{"formula": "orthorhombic HgGe2O5", "sg": "Pbam", "case": "wavelength: 355, thickness: 2000, diameter: 80, bias: 5, gap: HSE06, bands: semilocal", "xc": "AMSET (on r2SCAN's bands)", "mobility of electrons in the photodiode [cm²/(V s)]": 239.6, "mobility of holes in the photodiode [cm²/(V s)]": 3.7}
{"formula": "tetragonal LaBi2O3Cl3", "sg": "P4/nmm", "case": "wavelength: 248, thickness: 2000, diameter: 80, bias: 5, gap: HSE06, bands: semilocal", "xc": "AMSET (on r2SCAN's bands)", "mobility of electrons in the photodiode [cm²/(V s)]": 19.9, "mobility of holes in the photodiode [cm²/(V s)]": 1.2}
{"formula": "TlGaAl2As4", "sg": "Pmn21", "xc": "AMSET (on r2SCAN's bands)", "mobility of electrons in the photodiode [cm²/(V s)]": 468.3, "mobility of holes in the photodiode [cm²/(V s)]": 162.5}
{"formula": "monoclinic RaCeN2", "sg": "Cm", "case": "wavelength: 850, thickness: 1500, diameter: 20, bias: 2, gap: HSE06, bands: hse06", "xc": "AMSET (on HSE06's bands)", "mobility of electrons in the photodiode [cm²/(V s)]": 82.1, "mobility of holes in the photodiode [cm²/(V s)]": 22.1}
{"formula": "rhombohedral Al4C3", "sg": "R-3m", "case": "wavelength: 250, thickness: 2000, diameter: 50, bias: 3, gap: HSE06, bands: semilocal", "xc": "AMSET (on r2SCAN's bands)", "mobility of electrons in the photodiode [cm²/(V s)]": 403.7, "mobility of holes in the photodiode [cm²/(V s)]": 33.2}
{"formula": "orthorhombic BaZn2Se3", "sg": "Pmn21", "case": "wavelength: 355, thickness: 2000, diameter: 80, bias: 5, gap: HSE06, bands: semilocal", "xc": "AMSET (on r2SCAN's bands)", "mobility of electrons in the photodiode [cm²/(V s)]": 82.6, "mobility of holes in the photodiode [cm²/(V s)]": 5.7}
{"formula": "trigonal MgGe4S2", "sg": "P-3m1", "xc": "AMSET (on HSE06's bands)", "mobility of electrons in the photodiode [cm²/(V s)]": 1224.5, "mobility of holes in the photodiode [cm²/(V s)]": 678.9}
{"formula": "orthorhombic Ga2GeAs2", "sg": "Imm2", "case": "wavelength: 850, thickness: 800, diameter: 10, bias: 2.8, gap: HSE06, bands: hse06", "xc": "AMSET (on HSE06's bands)", "mobility of electrons in the photodiode [cm²/(V s)]": 7978.9, "mobility of holes in the photodiode [cm²/(V s)]": 616.1}
{"formula": "TlCa2SbO6", "sg": "P21/c", "case": "wavelength: 266, thickness: 1000, diameter: 30, bias: 2, gap: HSE06, bands: semilocal", "xc": "AMSET (on r2SCAN's bands)", "mobility of electrons in the photodiode [cm²/(V s)]": 44.3, "mobility of holes in the photodiode [cm²/(V s)]": 1.9}
{"formula": "orthorhombic LaGaO3", "sg": "Pnma", "case": "wavelength: 193, thickness: 2000, diameter: 50, bias: 3, gap: HSE06, bands: semilocal", "xc": "AMSET (on r2SCAN's bands)", "mobility of electrons in the photodiode [cm²/(V s)]": 69.5, "mobility of holes in the photodiode [cm²/(V s)]": 6.7}
{"formula": "tetragonal ordered Ba0.8Sr0.2O", "sg": "I4/mmm", "case": "wavelength: 248, thickness: 2000, diameter: 80, bias: 5, gap: HSE06, bands: semilocal", "xc": "AMSET (on r2SCAN's bands)", "mobility of electrons in the photodiode [cm²/(V s)]": 23.2, "mobility of holes in the photodiode [cm²/(V s)]": 6.0}
{"formula": "tetragonal ZnGeSe3", "sg": "I-42d", "case": "wavelength: 470, thickness: 500, diameter: 20, bias: 1.2, gap: HSE06, bands: semilocal", "xc": "AMSET (on r2SCAN's bands)", "mobility of electrons in the photodiode [cm²/(V s)]": 176.5, "mobility of holes in the photodiode [cm²/(V s)]": 22.2}
{"formula": "Al32O47", "sg": "P1", "case": "wavelength: 193, thickness: 2000, diameter: 50, bias: 3, gap: HSE06, bands: semilocal", "xc": "AMSET (on r2SCAN's bands)", "mobility of electrons in the photodiode [cm²/(V s)]": 161.8, "mobility of holes in the photodiode [cm²/(V s)]": 9.3}
{"formula": "CdGaAsS", "sg": "I212121", "xc": "AMSET (on r2SCAN's bands)", "mobility of electrons in the photodiode [cm²/(V s)]": 812.3, "mobility of holes in the photodiode [cm²/(V s)]": 88.9}
{"formula": "rhombohedral Li3Ag3PbBr8", "sg": "R3m", "case": "wavelength: 266, thickness: 1200, diameter: 40, bias: 3, gap: HSE06, bands: semilocal", "xc": "AMSET (on r2SCAN's bands)", "mobility of electrons in the photodiode [cm²/(V s)]": 19.7, "mobility of holes in the photodiode [cm²/(V s)]": 1.5}
{"formula": "tetragonal BiZn2BF4", "sg": "I-4", "case": "wavelength: 580, thickness: 600, diameter: 10, bias: 0.5, gap: HSE06, bands: semilocal", "xc": "AMSET (on r2SCAN's bands)", "mobility of electrons in the photodiode [cm²/(V s)]": 56.0, "mobility of holes in the photodiode [cm²/(V s)]": 0.5}
{"formula": "orthorhombic PbGa2O5", "sg": "Cmcm", "case": "wavelength: 355, thickness: 2000, diameter: 80, bias: 5, gap: HSE06, bands: semilocal, permittivity: 15", "xc": "AMSET (on r2SCAN's bands)", "remark": "with an input set by hand", "mobility of electrons in the photodiode [cm²/(V s)]": 147.8, "mobility of holes in the photodiode [cm²/(V s)]": 8.3}
{"formula": "monoclinic MoO3", "sg": "P21", "case": "wavelength: 355, thickness: 2000, diameter: 50, bias: 3, gap: HSE06, bands: semilocal", "xc": "AMSET (on r2SCAN's bands)", "mobility of electrons in the photodiode [cm²/(V s)]": 56.3, "mobility of holes in the photodiode [cm²/(V s)]": 7.8}